Crystal	Space group	System	Functional	Result
In4MgMnSe8(0001)	#160	In-terminated, with 4 Se beneath and, on the other side, Mn-terminated, with Mg beneath	r2SCAN+rVV10	average surface energy of the two slab faces 0.62 J m-2; average tensile surface stress (τ_11 + τ_22)/2 0.1 N/m
MgBeSn2As4	I-4	(101) surface, ending in half a plane of Mg over As	r2SCAN+rVV10	average surface energy of the two slab faces 1.00 J m-2; average tensile surface stress (τ_11 + τ_22)/2 1.3 N/m
AgCuSnTe4Zn(112)	#82	AgCuZnSn-terminated, with 2 Te beneath and, on the other side, Te-terminated, with Te and 2 Te beneath	r2SCAN+rVV10	average surface energy of the two slab faces 0.47 J m-2; average tensile surface stress (τ_11 + τ_22)/2 0.5 N/m
AgCuGeTe4Zn(101)	#82	Ag-terminated, with Te and Zn beneath and, on the other side, Te-terminated, with Ge beneath	r2SCAN+rVV10	average surface energy of the two slab faces 0.53 J m-2; average tensile surface stress (τ_11 + τ_22)/2 0.2 N/m
Ho2Cu2In	P4/mbm	(110) surface, ending in half a plane of Ho over 2 In and, on the other side, ending in half a plane of Ho over Cu	r2SCAN meta-GGA	average surface energy of the two slab faces 1.41 J m-2; average tensile surface stress (τ_11 + τ_22)/2 0.9 N/m
FeS8Ti4(001)	#12	terminated by 2 S, with FeTi2 beneath and, on the other side, terminated by 2 S, with 2 Ti beneath	r2SCAN meta-GGA	average surface energy of the two slab faces 0.60 J m-2; average tensile surface stress (τ_11 + τ_22)/2 0.6 N/m
GeSc4Te3(101)	#139	Te-terminated, with Sc beneath and, on the other side, ScTe-terminated, with Te beneath	r2SCAN meta-GGA	average surface energy of the two slab faces 0.63 J m-2; average tensile surface stress (τ_11 + τ_22)/2 1.2 N/m
BiLaNi(100)	#216	Ni-terminated, with LaBi beneath and, on the other side, LaBi-terminated, with Ni beneath	r2SCAN meta-GGA	average surface energy of the two slab faces 0.87 J m-2; filled surface-state position with respect to the VB maximum 0.24 eV; onset of empty surface states below the bulk CB edge 0.15 eV; average tensile surface stress (τ_11 + τ_22)/2 -0.3 N/m